Computed values

At the PBEsol level, Au3Pd2 in No. 139 shows a C44 of 66.92 GPa, a Hill-averaged Poisson ratio of 0.390, a polycrystalline longitudinal sound velocity of 3.844 km/s, a polycrystalline shear wave velocity of 1.633 km/s and a Debye characteristic temperature from elastic data of 218.4 K.